Simulation summary

hcp Zn (space group P63/mmc, #194) | PBE | density of states within about 0.2 eV of the Fermi level: 0.180 states/eV per atom | mean Fermi velocity: 14.39 10⁵ m/s | Drude plasma energy (mean over directions): 9.268 eV | Drude plasma energy (in the basal plane): 8.340 eV | Drude plasma energy (along c): 10.89 eV | resistivity times mean free path, ρλ (mean over directions): 9.401 10⁻¹⁶ Ω m²; vs lab value: plasma energy 10 eV